{"formula": "(001) Al6 Nb1 Ti5 surface", "sg": "Immm, No. 71", "case": "thickness t = 5.9 Å", "xc": "DFT-PBEsol", "WF [eV]": 4.09}
{"formula": "(010) In1 Pd2 surface", "sg": "Pnma, No. 62", "case": "thickness t = 4.2 Å", "xc": "MS-B86bl", "remark": "doubtful: the cells may differ in a second way, such as a distortion that only some of them made, so their differences needn't come from the stated change", "WF [eV]": 4.35}
{"formula": "(11-20) Al6 Cu2 Ru1 surface", "sg": "P-3m1, No. 164", "case": "thickness t = 8.1 Å", "xc": "DFT-HSE06", "WF [eV]": 4.47}
{"formula": "(100) Au1 Pd8 surface", "sg": "I4/mmm, No. 139", "case": "thickness t = 8.3 Å", "xc": "HSEsol", "WF [eV]": 4.74}
{"formula": "(100) Au1 Pd2 Y2 surface", "sg": "P4/mbm, No. 127", "case": "thickness t = 7.4 Å", "xc": "DFT-HSE06", "WF [eV]": 3.20}
{"formula": "(0001) rhodium surface", "sg": "R-3m, No. 166", "case": "thickness t = 19.6 Å", "xc": "DFT-HSE06", "WF [eV]": 4.88, "expt.": "Rh (fcc, Fm-3m): work function = 4.8 eV (photoelectric)"}
{"formula": "Ba4CaZn", "case": "(101) film, about 8 Å thick (on the ordered crystal's own axes), with Sr for the outermost Ba", "xc": "DFT-PBEsol", "WF [eV]": 2.49}
{"formula": "(110) Nb1 Ti2 Zn3 surface", "sg": "P4/mmm, No. 123", "case": "thickness t = 6.0 Å", "xc": "DFT (LDA)", "WF [eV]": 4.18}
{"formula": "P1 Si1 Ta1", "case": "(100) film, thickness ≈ 8 Å, indices referred to the ordered cell, W substituted for the outermost Ta", "xc": "mBEEF", "WF [eV]": 4.97}
{"formula": "IrIn2O6", "sg": "P42/mnm", "case": "(001) surface, 19.7 Å film", "xc": "DFT (LDA)", "remark": "doubtful", "WF [eV]": 4.99}
{"formula": "(100) Al8 Ti1 surface", "sg": "I4/mmm, No. 139", "case": "thickness t = 8.6 Å", "xc": "DFT (LDA)", "WF [eV]": 4.04}
{"formula": "Al1 Mg1 Zr1", "case": "(10-10) film, thickness ≈ 14 Å, indices referred to the ordered cell, In substituted for the outermost Al", "xc": "DFT-r2SCAN", "WF [eV]": 4.00}
{"formula": "(110) Ag1 Sc2 Zr2 surface", "sg": "I4/mmm, No. 139", "case": "thickness t = 6.7 Å", "xc": "DFT-HSE06", "WF [eV]": 3.21}
{"formula": "(101) Pt5 W1 Zn4 surface", "sg": "P4/mmm, No. 123", "case": "thickness t = 8.3 Å", "xc": "DFT-HSE06", "WF [eV]": 4.92}
{"formula": "(100) Cu1 Rh1 Sc1 Si2 surface", "sg": "I-4m2, No. 119", "case": "thickness t = 3.8 Å", "xc": "HISS", "WF [eV]": 4.44}
{"formula": "(100) K2 Pd1 S2 surface", "sg": "Immm, No. 71", "case": "thickness t = 5.4 Å", "xc": "DFT (LDA)", "remark": "doubtful", "WF [eV]": 3.06}